Formula  Symmetry  Case  Functional  Remark  Surface formation energy [J m⁻²]
orthorhombic lead tin sulfide (Pb2SnS3)  No. 59  (100) face, 12.4 Å film  PBEsol  -  0.33
rhombohedral LaY4Al2 intermetallic  No. 166  (10-11) face, 9.0 Å film  r²SCAN  -  1.16
Li3As  P63/mmc  (0001) surface, 3.9 Å film  PET-MAD-S 1.6+D3(BJ) (machine-learned potential)  -  0.66
tetragonal beryllium silver tin sulfide (BeAg2SnS4)  No. 121  (100) face, 13.1 Å film  PBEsol  -  0.69
MgNbZn2  P4/mmm  (110) surface, 8.3 Å film  mBEEF  doubtful: it includes the strain energy of another functional's geometry  1.36
monoclinic chromium phosphide (CrP2)  No. 12  (100) face, 7.1 Å film  r²SCAN+rVV10  doubtful: it includes the strain energy of another functional's geometry  1.80
CsClF2  C2/m  (100) surface, 12.5 Å film  r²SCAN  -  0.09
monoclinic PtPd6Ag2 intermetallic  No. 12  (100) face, 12.4 Å film  PBEsol  -  1.71
monoclinic vanadium titanium oxide (V2Ti2O7)  No. 12  (010) face, 8.6 Å film  r²SCAN  -  1.15
hexagonal Cu2Sn3 intermetallic  No. 194  (0001) face, 12.6 Å film  HSE06  doubtful: it includes the strain energy of another functional's geometry  0.68
tetragonal Y3Pt2Ni intermetallic  No. 123  (101) face, 13.0 Å film  MACE-MPA-0 (machine-learned potential)  -  1.22
TeO2  Ima2  (010) surface, 13.1 Å film  MS1  -  0.32